## cubic LuW (#221)
r2SCAN meta-GGA results
mass density: 14.11 g/cm3
decomposition energy (negative if stable): 809 meV atom⁻¹
cohesive energy per atom: 5.34 eV/atom
density of states at the Fermi level: 0.99 per eV per atom

## triclinic TlCuCoWO$_6$ (#2)
r2SCAN+U results
mass density: 7.26 g/cm3

## tetragonal Co$_2$SiO$_4$ (#122)
r2SCAN+U results
mass density: 4.32 g/cm3
decomposition energy (negative if stable): 10 meV atom⁻¹
observed: Co2SiO4 (orthorhombic, Pnma): density 4.63 g/cm³ (298 K)

## monoclinic Tl$_2$IrS$_2$Cl (#11)
r2SCAN meta-GGA results
mass density: 8.12 g/cm3
decomposition energy (negative if stable): 116 meV atom⁻¹
cohesive energy per atom: 3.68 eV/atom

## hexagonal YPdAl (#189)
r2SCAN meta-GGA results
mass density: 6.19 g/cm3
decomposition energy (negative if stable): 16 meV atom⁻¹
cohesive energy per atom: 4.84 eV/atom
density of states at the Fermi level: 0.66 per eV per atom

## cubic RbKO (#216)
r2SCAN meta-GGA results
mass density: 3.30 g/cm3
decomposition energy (negative if stable): 12 meV atom⁻¹
cohesive energy per atom: 2.58 eV/atom

## tetragonal BaPd$_2$P$_2$ (#123)
r2SCAN meta-GGA results
mass density: 6.53 g/cm3
decomposition energy (negative if stable): -10 meV atom⁻¹
cohesive energy per atom: 4.31 eV/atom
density of states at the Fermi level: 0.20 per eV per atom

## tetragonal BaMg$_2$Al$_2$N$_4$ (#83)
DFT (PBE) results
mass density: 4.16 g/cm3
cohesive energy per atom: 4.64 eV/atom

## Lu6Os7Ge5 (P-62m)
r2SCAN meta-GGA results
mass density: 14.39 g/cm3
decomposition energy (negative if stable): 47 meV atom⁻¹
cohesive energy per atom: 6.22 eV/atom
density of states at the Fermi level: 0.45 per eV per atom

## orthorhombic SrCu$_3$O$_4$ (#65)
r2SCAN meta-GGA results
mass density: 5.35 g/cm3
decomposition energy (negative if stable): 27 meV atom⁻¹
cohesive energy per atom: 4.43 eV/atom

## CsIrS₂ (R3̄m)
r2SCAN+rVV10 results
mass density: 7.34 g/cm3
decomposition energy (negative if stable): -21 meV atom⁻¹
cohesive energy per atom: 4.47 eV/atom

## triclinic NaReO$_3$ (#2)
r2SCAN meta-GGA results
mass density: 6.76 g/cm3
decomposition energy (negative if stable): 129 meV atom⁻¹
cohesive energy per atom: 5.17 eV/atom